r2SCAN gives barium bromate (Ba(BrO3)2) (space group No. 15) a second-order elastic constant C11 of 65.5 GPa, a second-order elastic constant C12 of 21.3 GPa, a second-order elastic constant C13 of 14.4 GPa, a second-order elastic constant C22 of 21.6 GPa, a second-order elastic constant C23 of 8.5 GPa and a second-order elastic constant C33 of 56.7 GPa.
r2SCAN gives Y3CuAu2 (space group No. 164) a ΔE_f of -0.69 eV/atom.
r2SCAN predicts that YGeF7 (space group P21) has a per-atom electron population of the occupied F(2p) states of 5.6 and a DOS-weighted average of E − E_VBM over occupied F 2p states of -1.75 eV.
r2SCAN gives MgTiCoNi (space group No. 216) an intraband plasma frequency of 3.83 eV, a v_F,rms of 4.22 ×10⁵ m/s and a ρλ of 14.8 ×10⁻¹⁶ Ω m².
Measurements on Nb3Sb (Pm-3n) find a density of 9.126 g/cm³ (β-W). r2SCAN gives Nb3Sb (space group Pm-3n) a rigidity modulus of 86.9 GPa, a Young's modulus E of 225 GPa, a Poisson's ratio σ of 0.29, a crystallographic density D_x of 9.03 g/cm^3, a bulk modulus of 180 GPa and a universal anisotropy index A^U of 0.23.
r2SCAN predicts that YCo2Ge2 (space group P4/nmm) has a per-atom electron population of the occupied Ge(4p) states of 3.0 and a centroid of the occupied Ge 4p PDOS (E_F = 0) of -3.46 eV.
r2SCAN gives CaLu2O4 (space group Fd-3m) a first-order pressure coefficient of the electronic gap of 28.0 meV/GPa, a calculated slope of E_g versus the natural logarithm of volume of -3.65 eV, a calculated logarithmic volume derivative of the minimum direct bandgap of -3.42 eV and a bulk modulus of 130 GPa.
r2SCAN predicts that GdNiGe (space group Pnma) has an orbital-resolved DOS at E_F for Gd 5d (eV⁻¹ per Gd atom) of 0.54, an orbital-resolved DOS at E_F for Gd 4f (eV⁻¹ per Gd atom) of 0.039, an orbital-resolved DOS at E_F for Ni 3d (eV⁻¹ per Ni atom) of 0.71, an orbital-resolved DOS at E_F for Ge 4s (eV⁻¹ per Ge atom) of 0.024 and an orbital-resolved DOS at E_F for Ge 4p (eV⁻¹ per Ge atom) of 0.49.
r2SCAN+rVV10 gives olivine-type Ca2SnS4 an electron effective mass along the b axis of 0.67 m_0, an electron m* (∥ c) of 0.88 m_0 and an electron mass parallel to the a-axis of 6.2 m_0.
r2SCAN predicts that LaAgGa3 (space group No. 119) has a Bader volume averaged over La sites of 23.2 Å^3, a Bader volume averaged over Ag sites of 21.3 Å^3 and a Bader volume averaged over Ga sites of 19.2 Å^3.
r2SCAN predicts that Mn2AuS4 (space group No. 227) has a Bader volume averaged over Mn sites of 9.9 Å^3, a Bader volume averaged over Au sites of 23.5 Å^3 and a Bader volume averaged over S sites of 22.0 Å^3.
r2SCAN predicts that Mg4ZnSn3 (space group No. 123) has a bare conduction-electron plasma energy E_p of 8.83 eV, a smallest principal Drude plasma energy ħω_p of 6.47 eV, a first (lowest) plasmon energy of 12.67 eV, a −ε_1/ε_2 at 633 nm of 1.1, an α_s (opaque sample) of 16 % and a daylight transmittance of a 10 nm film of 15 %.
r2SCAN gives Ba2TmSbO6 (space group Fm-3m) a per-atom electron population of the occupied Ba(5p) states of 5.9, a DOS-weighted average of E − E_VBM over occupied Ba 5p states of -10.53 eV, a per-atom electron population of the occupied Tm(5d) states of 1.4, a DOS-weighted average of E − E_VBM over occupied Tm 5d states of -2.53 eV, a per-atom electron population of the occupied Sb(5s) states of 0.7 and a DOS-weighted average of E − E_VBM over occupied Sb 5s states of -7.32 eV.
r2SCAN predicts that Zr2Au (space group No. 12) has an interband imaginary permittivity ε″ at 3 eV of 16 and an interband imaginary permittivity ε″ at 5 eV of 7.9.
HSE06 predicts that CsPm3F10 (space group No. 225) (remark: 4f levels left out) has a calculated band-gap energy of 9.13 eV.
r2SCAN predicts that LiGdCl4 (space group I41/a) has a per-atom electron population of the occupied Gd(5d) states of 1.6, a per-atom electron population of the occupied Gd(4f) states of 7.1, a DOS-weighted average of E − E_VBM over occupied Gd 4f states of -3.59 eV, a per-atom electron population of the occupied Cl(3p) states of 5.5 and a DOS-weighted average of E − E_VBM over occupied Cl 3p states of -1.48 eV.